Compound & Space group & Functional & D(E_F) with spin-orbit interaction [per eV per atom] \\
\hline
Pd4Au5 & I4/mmm & r2SCAN & 0.42 \\
RuSn2 & I4/mcm & r2SCAN & 0.58 \\
La6GeAs2Te3 & C2/m & r2SCAN+rVV10 & 0.38 \\
La4SbTe3 & I4/mmm & r2SCAN+rVV10 & 0.55 \\